Computed values

At the optB88-vdW//rev-vdW-DF2 level, the SiH₂Cl₂* → SiH₂Cl* + Cl* step on Si-terminated NiSi₂(111) at a PF₃ precoverage of 1.7 nm⁻² (slab cell with a surface area of 1.15 nm²) (remark: the same calculation in rev-vdW-DF2 missed its lab check on clean surfaces' barriers; an adsorbed state may be short-lived; only an estimate, as no saddle converged) shows an E_TS − E_IS, with the adsorbed reactant as initial state of 0.51 eV and an E_a of the reverse step, with the products adsorbed apart as the reference of 1.53 eV.
At the rev-vdW-DF2 level, the reaction AlH2* → AlH* + H* on Al-terminated NiAl(100) (remark: this method missed its lab check) shows an E_TS − E_IS, with the adsorbed reactant as initial state of 0.29 eV.
At the optB88-vdW//rev-vdW-DF2 level, CHOH(a) → COH(a) + H(a) on the Al-terminated (101̄1) face of Ni₂Al₃ (remark: the same calculation in rev-vdW-DF2 missed its lab check) shows an E_TS − E_IS, with the adsorbed reactant as initial state of 1.54 eV.
At the RPBE//rev-vdW-DF2 level, the reaction TiI4* → TiI3* + I* on Al-terminated γ-TiAl(110) precovered with 3.7 CH3CH(CH2)CH3 per nm² (1.37 nm² cell) (remark: the surface itself rearranges; an adsorbed state may be short-lived; the layer rearranges into a higher form than its reference, and a lower one may exist; may include a further rebuilding of the surface; DFT didn't follow the whole path; the reactant is unbound in this method, so this means little) shows an E_TS − E_IS, with the adsorbed reactant as initial state of 2.64 eV.
According to RPBE//rev-vdW-DF2, the reaction Zr(CH3O)(MeCp)(CH3)* → Zr(CH3O)(MeCp)* + CH3* on Si-terminated ZrSi2(021) (axes c < a < b) (remark: DFT didn't follow the whole path) has an E_TS − E_IS, with the adsorbed reactant as initial state of 0.29 eV.
According to rev-vdW-DF2, the reaction Ti(CH3CH(CH3)O)2* → Ti(CH3CH(CH2)O)(CH3CH(CH3)O)* + H* on Si/Ti-terminated C54-TiSi2(131) (axes a < b < c) (remark: this method missed its lab check; the barrier may be too low, as DFT didn't follow the whole path) has an E_TS − E_IS, with the adsorbed reactant as initial state of 0.83 eV.
According to r²SCAN+rVV10//rev-vdW-DF2, the reaction Ir(CH2CHCH2)(CO)3* → Ir(CH2CHCH)(CO)3* + H* on Ir(111) (remark: the same calculation in rev-vdW-DF2 missed its lab check; a bond is so stretched that an adsorbate may be little more than its pieces; a ligand is bound by another atom than usual; the barrier may be far too high, as the path may not begin at the reactant's lowest pose; it probably has a faster way to split) has an E_TS − E_IS, with the adsorbed reactant as initial state of 0.59 eV.
According to rev-vdW-DF2, N(CH₃)₂* + SiI₂* formation from SiI₂N(CH₃)₂* on the (210) plane of HfSi with a terminating Si layer (unit cell edges b < c < a) (remark: this method missed its lab check; only an estimate, as no saddle converged) has an E_TS − E_IS, with the adsorbed reactant as initial state of 0.29 eV.
According to rev-vdW-DF2, SiH₃CH₃* → CH₃* + SiH₃* on F-precovered, Si-terminated Mo₃Si(110) (17.7 F/nm²) (slab cell with a surface area of 1.35 nm²) (remark: this method missed its lab check on clean surfaces' barriers; the surface itself rearranges; the layer rearranges into a higher form than its reference, and a lower one may exist; only an estimate, as no saddle converged) has an E_TS − E_IS, with the adsorbed reactant as initial state of 4.26 eV, an E_a of the reverse step, with the products adsorbed apart as the reference of 1.28 eV and a saddle-point energy with respect to the gaseous reactant of 4.01 eV.
At the rev-vdW-DF2 level, the reaction AlH3(N(CH3)3)* → AlH2(N(CH3)3)* + H* on Ru(0001) precovered with 2.5 acac per nm² (1.59 nm² cell, acac: acetylacetonate) (remark: this method missed its lab check on clean surfaces' barriers) shows an E_TS − E_IS, with the adsorbed reactant as initial state of 0.31 eV and a saddle-point energy with respect to the gaseous reactant of -2.94 eV.
At the r²SCAN+rVV10//rev-vdW-DF2 level, the reaction H2O* → OH* + H* on Rh(211) precovered with 1.7 hfac per nm² (1.78 nm² cell, hfac: hexafluoroacetylacetonate) (remark: the same calculation in rev-vdW-DF2 missed its lab check on clean surfaces' barriers; the layer rearranges into a lower form than its reference; the layer has a lower arrangement that the search missed; counts from the reactant's rearranged layer; the search may have missed a lower arrangement of the layer; the slab's lower magnetic state isn't used) shows an E_TS − E_IS, with the adsorbed reactant as initial state of 1.17 eV.
At the RPBE//rev-vdW-DF2 level, the reaction NiCp(NO)* → Ni(Cp)* + NO* on Ni-terminated δ-Ni2Si(100) (axes b < a < c) precovered with 13.4 Si per nm² (slab cell with a surface area of 1.05 nm²) (remark: an adsorbed state may be short-lived) shows an E_TS − E_IS, with the adsorbed reactant as initial state of 0.59 eV.
At the rev-vdW-DF2 level, scission of surface-bound Al(CH₃)₂F into surface-bound Al(CH₃)F and CH₃ on the Al/Ru termination of RuAl(110) (remark: this method missed its lab check) shows an E_TS − E_IS, with the adsorbed reactant as initial state of 0.01 eV and a saddle-point energy with respect to the gaseous reactant of -1.80 eV.
At the RPBE//rev-vdW-DF2 level, the reaction SiH3Cl* → SiH2Cl* + H* on Si-terminated CoSi2(111) precovered with 5.4 Co per nm² (1.12 nm² cell) (remark: an adsorbed state may be short-lived; it may split as it lands; DFT didn't follow the whole path) shows an E_TS − E_IS, with the adsorbed reactant as initial state of 0.00 eV.
At the r²SCAN+rVV10//rev-vdW-DF2 level, the splitting of adsorbed H₂ into 2 adsorbed hydrogen atoms on the molybdenum (110) surface bearing 1.7 acetylacetonate groups per square nanometer (1.75 nm² cell, acac: acetylacetonate) (remark: the same calculation in rev-vdW-DF2 missed its lab check on clean surfaces' barriers; the search may have missed a lower arrangement of the layer) shows an E_TS − E_IS, with the adsorbed reactant as initial state of 0.13 eV, an E_a of the reverse step, with the products adsorbed apart as the reference of 1.42 eV and a saddle-point energy with respect to the gaseous reactant of -0.41 eV.
According to optB88-vdW//rev-vdW-DF2, the reaction CO* → C* + O* on Ru/Si-terminated CsCl-type RuSi(110) precovered with 6.2 CO per nm² (slab cell with a surface area of 0.97 nm²) (remark: the same calculation in rev-vdW-DF2 missed its lab check on clean surfaces' barriers; the surface itself rearranges) has an E_TS − E_IS, with the adsorbed reactant as initial state of 2.25 eV, an E_a of the reverse step, with the products adsorbed apart as the reference of 1.80 eV, a saddle-point energy with respect to the gaseous reactant of 0.92 eV and a change in transition-state energy from the clean surface, with both energies relative to the gas of -0.14 eV.